Calculations on neutral V_Pt (site 2 of 2) in orthorhombic WPt3 in Pmmn (W-rich environment, 32 atoms per supercell) with PBEsol yield a formation energy of 1.6 eV.